Computed values

GGA-PBE gives zincblende zinc sulfide (+1% (001) biaxial strain, out-of-plane dimension fixed) an E$_{strain}$ of 2.020 meV per atom and a ⟨σ$_{∥}$⟩ (tension positive) of 1.590 GPa.
PET-MAD-S 1.6 (machine-learned potential) predicts that tetragonal LaNi$_{2}$P$_{2}$ [I4/mmm, No. 139] (-2% [110] uniaxial strain) (remark: doubtful: it relaxed to a cell whose proportions differ from the given one's by over 8%) has an E$_{strain}$ of 2.942 meV per atom and a uniaxial stress σ (positive in tension) of -2.903 GPa.
MACE-MPA-0+D3(BJ) (machine-learned potential) gives O3-NaRhO2 [R-3m] (+3% biaxial strain in the (0001) plane, other dimensions held) an E$_{strain}$ of 19.92 meV per atom and a ⟨σ$_{∥}$⟩ (tension positive) of 9.140 GPa.
SevenNet-0 (machine-learned potential) gives monoclinic Ag$_{3}$Cu$_{3}$Sn$_{2}$ [Pm, No. 6] (+4.5% shear, axes [010] and [100]) an E$_{strain}$ of 1.563 meV per atom and a tangential stress of 0.662 GPa.
MACE-MPA-0 (machine-learned potential) gives rhombohedral HfTaC$_{2}$ [R$\bar{3}$m, No. 166] ((0001)-plane biaxial strain: -1%) an E$_{strain}$ of 5.035 meV per atom and a ⟨σ$_{∥}$⟩ (tension positive) of -6.940 GPa.
PET-MAD-S 1.6 (machine-learned potential) predicts that orthorhombic W$_{2}$MoO$_{9}$ [Cmmm, No. 65] ((001)-plane biaxial strain: -1.5%) has an E$_{strain}$ of 10.08 meV per atom and a ⟨σ$_{∥}$⟩ (tension positive) of -7.346 GPa.
GFN1-xTB (tight binding) predicts that orthorhombic Ga$_{2}$Al$_{2}$P$_{3}$As [Amm2, No. 38] (+2.4% [010] uniaxial strain, lateral dimensions fixed) has an E$_{strain}$ of 4.506 meV per atom and a uniaxial stress σ (positive in tension) of 2.712 GPa.
GGA-PBEsol predicts that cubic Hg$_{4}$Se$_{3}$S [P$\bar{4}$3m, No. 215] (+2.4% (001) biaxial strain, out-of-plane dimension fixed) has an E$_{strain}$ of 10.41 meV per atom and a ⟨σ$_{∥}$⟩ (tension positive) of 2.388 GPa.
CHGNet 0.3.0 (machine-learned potential) gives orthorhombic PtNiSi$_{2}$ [Pmc2$_{1}$, No. 26] (+1.2% [010] uniaxial strain) an E$_{strain}$ of 0.229 meV per atom and a uniaxial stress σ (positive in tension) of 0.530 GPa.
PBE+rVV10L gives Cd2WMoO8 [P2] (-1.2% uniaxial strain along [001]) an E$_{strain}$ of 0.818 meV per atom and a uniaxial stress σ (positive in tension) of -1.615 GPa.
GGA-PBE predicts that cubic Mg$_{4}$Se$_{3}$S [Pm$\bar{3}$m, No. 221] (+3.6% shear, axes [001] and [110]) has an E$_{strain}$ of 3.661 meV per atom and a tangential stress of 1.621 GPa.
LDA predicts that 24R-SiC [R3m] (+3.6% biaxial strain in the (0001) plane) (remark: doubtful) has an E$_{strain}$ of 46.43 meV per atom.
GGA-PBEsol gives bct Sn [I4/mmm] (-2.4% biaxial strain in the (110) plane) (remark: doubtful) an E$_{strain}$ of 7.512 meV per atom.
MEAM (force field) predicts that wurtzite AlN [P63mc] (-1.5% biaxial strain in the (11-20) plane) has an E$_{strain}$ of 3.066 meV per atom and a ⟨σ$_{∥}$⟩ (tension positive) of -2.535 GPa.
MACE-MPA-0 (machine-learned potential) predicts that rhombohedral LaYAl$_{2}$O$_{6}$ [R32, No. 155] (+2.4% [0001] uniaxial strain) has an E$_{strain}$ of 6.196 meV per atom and a uniaxial stress σ (positive in tension) of 7.545 GPa.
EAM (force field) predicts that Fe2PtPdNi8 [P2/m] (+3% biaxial strain in the (001) plane) has an E$_{strain}$ of 18.34 meV per atom and a ⟨σ$_{∥}$⟩ (tension positive) of 8.039 GPa.
PET-OMat-S (machine-learned potential) predicts that wolframite-type scandium tantalate (-1.5% [100] uniaxial strain) has an E$_{strain}$ of 1.312 meV per atom and a uniaxial stress σ (positive in tension) of -2.310 GPa.
PET-OMAD-S+D3(BJ) (machine-learned potential) gives Ga5P2As3 [R3m] (+2.25% uniaxial strain along [11-20], other dimensions held) an E$_{strain}$ of 4.339 meV per atom and a uniaxial stress σ (positive in tension) of 2.914 GPa.
r2SCAN+D3(BJ) predicts that Se [Pmma] (+3% biaxial strain in the (001) plane, other dimensions held) (remark: doubtful) has an E$_{strain}$ of 20.39 meV per atom.
PET-OMat-S (machine-learned potential) gives monoclinic Cu$_{3}$In$_{5}$ [Pm, No. 6] ((001)-plane biaxial strain: -1.5%) an E$_{strain}$ of 1.704 meV per atom and a ⟨σ$_{∥}$⟩ (tension positive) of -0.888 GPa.
GGA-PBE gives α-cesium lead chloride (+1.6% (001) biaxial strain, out-of-plane dimension fixed) an E$_{strain}$ of 2.894 meV per atom and a ⟨σ$_{∥}$⟩ (tension positive) of 0.833 GPa.
SevenNet-0 (machine-learned potential) gives tetragonal NiAgSi$_{4}$ [P4/mmm, No. 123] (-3% (001) biaxial strain, out-of-plane dimension fixed) an E$_{strain}$ of 14.65 meV per atom and a ⟨σ$_{∥}$⟩ (tension positive) of -5.119 GPa.
PET-OMat-S (machine-learned potential) gives tetragonal La4310 ((001)-plane biaxial strain: +1.6%) an E$_{strain}$ of 5.639 meV per atom and a ⟨σ$_{∥}$⟩ (tension positive) of 4.406 GPa.
rigid-ion Morse (force field) gives MgZnO2 [P3m1] (+1.5% biaxial strain in the (0001) plane) an E$_{strain}$ of 2.177 meV per atom and a ⟨σ$_{∥}$⟩ (tension positive) of 1.794 GPa.
CHGNet 0.3.0 (machine-learned potential) predicts that cubic RbTl$_{2}$Bi [Fm$\bar{3}$m, No. 225] ((001)-plane biaxial strain: +0.8%) has an E$_{strain}$ of 0.068 meV per atom and a ⟨σ$_{∥}$⟩ (tension positive) of 0.025 GPa.
MACE-MPA-0 (machine-learned potential) predicts that monoclinic K$_{3}$TaNb$_{2}$O$_{9}$ [Cm, No. 8] (+2% (100) biaxial strain, out-of-plane dimension fixed) has an E$_{strain}$ of 7.746 meV per atom and a ⟨σ$_{∥}$⟩ (tension positive) of 4.295 GPa.
r2SCAN+D3(BJ) gives hexagonal WSSe [P$\bar{6}$m2, No. 187] ((0001)-plane biaxial strain: +0.8%) an E$_{strain}$ of 2.078 meV per atom and a ⟨σ$_{∥}$⟩ (tension positive) of 2.144 GPa.
PET-OMat-S+D3(BJ) (machine-learned potential) gives trigonal InGaP$_{2}$ [P3m1, No. 156] (-0.8% [0001] uniaxial strain) an E$_{strain}$ of 0.588 meV per atom and a uniaxial stress σ (positive in tension) of -1.067 GPa.
PET-MAD-S 1.6 (machine-learned potential) gives InAlO3 [R32] (+0.75% uniaxial strain along [1-100]) an E$_{strain}$ of 0.496 meV per atom and a uniaxial stress σ (positive in tension) of 2.026 GPa.
PET-MAD-S 1.6+D3(BJ) (machine-learned potential) predicts that monoclinic ScInN$_{2}$ [C2/m, No. 12] ((001)-plane biaxial strain: +2%) has an E$_{strain}$ of 10.30 meV per atom and a ⟨σ$_{∥}$⟩ (tension positive) of 6.646 GPa.
MACE-MPA-0 (machine-learned potential) predicts that monoclinic Pd$_{3}$Rh$_{3}$SbBi$_{5}$ [Cm, No. 8] (+2.4% [010] uniaxial strain) has an E$_{strain}$ of 2.685 meV per atom and a uniaxial stress σ (positive in tension) of 1.691 GPa.
SevenNet-0 (machine-learned potential) predicts that trigonal Ta$_{2}$NbCrN$_{4}$ [P3m1, No. 156] ((11$\bar{2}$0)-plane biaxial strain: -2.25%) (remark: doubtful: it relaxed to a cell whose proportions differ from the given one's by over 8%) has an E$_{strain}$ of 7.993 meV per atom and a ⟨σ$_{∥}$⟩ (tension positive) of -4.310 GPa.